[r²SCAN] aluminum-doped HfO2 in the polar Pca2_1 phase, Al on 6.25% of cation sites with compensating V_O on 1.56% of O sites, (111) layer under equibiaxial strain of -1%, one Hf30Al2O63 special quasi-random cell, domain-wall-free switching with interchange of spacer and polar sublayers (remark: not checked against measurements): end-point energy difference of the switching path (final minus initial) at fixed dopant arrangement = 15.3 meV per formula unit, half of the polarisation reversal 2P_s along the c-axis = 41.7 μC/cm2